Calculated properties

Li2Ba2HfS5 (C2/m) by DD-r2SCANH with spin-orbit coupling → DD-r²SCANH direct–fundamental gap difference Eg,dir − Eg 0.34 eV
CdBeS2 (I-42d) by DD-r2SCANH with spin-orbit coupling → DD-r²SCANH direct–fundamental gap difference Eg,dir − Eg 0.00 eV
CdZn4S5 (P63mc) by DD-r2SCANH with spin-orbit coupling → DD-r²SCANH direct–fundamental gap difference Eg,dir − Eg 0.00 eV
triclinic ZrBiO4 (P-1) by DD-r2SCANH with spin-orbit coupling → DD-r²SCANH direct–fundamental gap difference Eg,dir − Eg 0.00 eV
rhombohedral C60 polymer (carbon) by DD-r2SCANH → DD-r²SCANH direct–fundamental gap difference Eg,dir − Eg 0.13 eV
triclinic Fe4GeC12O12S4 (P-1) by DD-r2SCANH with spin-orbit coupling → DD-r²SCANH direct–fundamental gap difference Eg,dir − Eg 0.02 eV
orthorhombic ZnYCsTe3 (Cmcm) by DD-r2SCANH with spin-orbit coupling → DD-r²SCANH direct–fundamental gap difference Eg,dir − Eg 0.03 eV
wurtzite zinc telluride (P6_3mc) by DD-r2SCANH with spin-orbit coupling → DD-r²SCANH direct–fundamental gap difference Eg,dir − Eg 0.00 eV
monoclinic ZnCu2SiTe2S2 (C2) by DD-r2SCANH with spin-orbit coupling → DD-r²SCANH direct–fundamental gap difference Eg,dir − Eg 0.01 eV
tetragonal InCd2AgSe4 (I-42m) by DD-r2SCANH with spin-orbit coupling → DD-r²SCANH direct–fundamental gap difference Eg,dir − Eg 0.00 eV
rhombohedral AlScMgO4 (R3m) by DD-r2SCANH → DD-r²SCANH direct–fundamental gap difference Eg,dir − Eg 0.00 eV
monoclinic Ti2HfO6 (C2/m) by DD-r2SCANH with spin-orbit coupling → DD-r²SCANH direct–fundamental gap difference Eg,dir − Eg 0.19 eV
tetragonal TiZr2O6 (P4_2/mnm) by DD-r2SCANH with spin-orbit coupling → DD-r²SCANH direct–fundamental gap difference Eg,dir − Eg 0.07 eV
monoclinic Ti3Pb2O8 (C2/m) by DD-r2SCANH with spin-orbit coupling → DD-r²SCANH direct–fundamental gap difference Eg,dir − Eg 0.23 eV
orthorhombic CdK2Te2 (Ibam) by DD-r2SCANH with spin-orbit coupling → DD-r²SCANH direct–fundamental gap difference Eg,dir − Eg 0.00 eV
cubic MgLu2S4 (Fd-3m) by DD-r2SCANH with spin-orbit coupling → DD-r²SCANH direct–fundamental gap difference Eg,dir − Eg 0.00 eV
tetragonal GaRbTe2 (I4/mcm) by DD-r2SCANH with spin-orbit coupling → DD-r²SCANH direct–fundamental gap difference Eg,dir − Eg 0.59 eV
monoclinic SnAcSe3 (P2_1/c) by DD-r2SCANH with spin-orbit coupling → DD-r²SCANH direct–fundamental gap difference Eg,dir − Eg 0.26 eV
tetragonal AlCd2AgS4 (I-42m) by DD-r2SCANH with spin-orbit coupling → DD-r²SCANH direct–fundamental gap difference Eg,dir − Eg 0.04 eV
tetragonal AlGaCu2Te4 (I-4) by DD-r2SCANH with spin-orbit coupling → DD-r²SCANH direct–fundamental gap difference Eg,dir − Eg 0.15 eV
GaAl2Te3 (C2/m) by DD-r2SCANH with spin-orbit coupling → DD-r²SCANH direct–fundamental gap difference Eg,dir − Eg 0.13 eV
orthorhombic YLuO3 (Pnma) by DD-r2SCANH with spin-orbit coupling → DD-r²SCANH direct–fundamental gap difference Eg,dir − Eg 0.00 eV
cubic TaNdRa2O6 (Fm-3m) by DD-r2SCANH (remark: 4f levels left out) → DD-r²SCANH direct–fundamental gap difference Eg,dir − Eg 0.02 eV
behierite (tantalum borate) by DD-r2SCANH with spin-orbit coupling → DD-r²SCANH direct–fundamental gap difference Eg,dir − Eg 0.04 eV
rhombohedral Sc2(CN2)3 (scandium carbodiimide) (R-3c) by DD-r2SCANH → DD-r²SCANH direct–fundamental gap difference Eg,dir − Eg 0.04 eV
hexagonal Mg3BN3 (magnesium boron nitride) (P6_3/mmc) by DD-r2SCANH → DD-r²SCANH direct–fundamental gap difference Eg,dir − Eg 0.00 eV
petedunnite (ZnCaSi2O6) (C2/c) by DD-r2SCANH with spin-orbit coupling → DD-r²SCANH direct–fundamental gap difference Eg,dir − Eg 0.20 eV
tetragonal BeAg2GeSe4 (I-4) by DD-r2SCANH with spin-orbit coupling → DD-r²SCANH direct–fundamental gap difference Eg,dir − Eg 0.01 eV
tetragonal GaCuSr2O3S (P4/nmm) by DD-r2SCANH with spin-orbit coupling → DD-r²SCANH direct–fundamental gap difference Eg,dir − Eg 0.00 eV
dolomite-type SrSnB2O6 by DD-r2SCANH with spin-orbit coupling → DD-r²SCANH direct–fundamental gap difference Eg,dir − Eg 0.53 eV
cubic TiSiO4 (titanium orthosilicate) (F-43m) by DD-r2SCANH → DD-r²SCANH direct–fundamental gap difference Eg,dir − Eg 0.26 eV
chalcopyrite BeSnAs2 (I-42d) by DD-r2SCANH with spin-orbit coupling → DD-r²SCANH direct–fundamental gap difference Eg,dir − Eg 0.20 eV